DFT results

Ruddlesden-Popper Sr2ZrO4 in I4/mmm, tetragonal (at 4 GPa) was studied in mBJ, where its calculated band gap equals 4.16 eV.

Within DFT (PBE), TaNbAsP in Pmm2, orthorhombic (+1.5% biaxial strain in the (001) plane) is found to have a volume of 17.1 Å³/atom.